Crystal & Symmetry & System & Method & Calculated electronic band gap [eV] & measured \\
\hline
Te & P212121 & (010) surface, 17.0 Å film & HISS+SOC & 0.6 & bulk Te (trigonal): band gap 0.33 eV (thermal gap) \\